Ba3In2O4S2(101) surface [I4/mmm], 12.7 Å thick film | DFT-r2SCAN | calculated band gap Eg 0.76 eV
Ni5Al2Ge [C2/m], silicon dopant on an aluminum site, 1 out of 8 | PET-OMat-S (machine-learned potential) | substitutional energy 0.14 eV
Mo2CrRuN4 [P-3m1] | DFT-PBEsol | formation energy -0.35 eV atom⁻¹
YSc5S6(010) surface [C2/m], 16.5 Å thick film | DFT-HSE06 | work function 2.93 eV
Sr8Te3SeH8 [C2/m] | DFT-HSE06 | average distance from Te to its 20 nearest neighbors 3.753 angstrom | average distance from Se to its 20 nearest neighbors 3.738 angstrom
TaSnPt2Se8 [Pm], sheet, 2 layers | DFT-r2SCAN | work function 5.07 eV
copper(II) tantalate(100) surface [P-1], 7.3 Å thick film | r2SCAN+rVV10 (remark: not the ground state; doubtful: it includes the strain energy of another functional's geometry) | surface energy γ 1.03 J m-2
PtSnNb2S8, neutral S vacancy (site 1 of 8) in a sheet, 36-atom cell, from the pure elements | DFT-HSE06 (remark: doubtful: it includes the strain energy of another functional's geometry) | formation enthalpy 1.17 eV
ordered RuCl2.5I0.5 [Amm2] | MVS | electronic DOS in a window of about ±0.4 eV centered on the Fermi energy 0.724 states/eV per atom
ZnHgV2O7 [C2] | DFT-r2SCAN | volumetric mass density 5.461 g cm⁻³ | average nearest-neighbour interatomic distance 1.784 angstrom | average distance from Zn to its 6 nearest neighbors 2.095 angstrom | average distance from Hg to its 6 nearest neighbors 2.457 angstrom
GaAl2P3(010) surface [Cmc2_1], 10.0 Å thick film | DFT-HSE06 | average nearest-neighbour interatomic distance 2.317 angstrom | slab thickness d between the centres of the outermost atoms 8.182 angstrom | minimum nearest-neighbour distance 2.246 angstrom
YTaAl [P4/nmm], neutral aluminum vacancy defect, periodic cell with 24 atoms | DFT-HSE06 | electronic DOS in a window of about ±0.4 eV centered on the Fermi energy 0.679 states/eV per atom